Calculated properties

formula; symmetry; system; functional; strain energy [meV/atom]; mean biaxial stress (tension positive) [GPa]
rhombohedral GeSi2Sn; R3m, rhombohedral; (10-10)-plane biaxial strain: +3%; PET-MAD-S 1.6 (machine-learned potential); 18.71; 3.906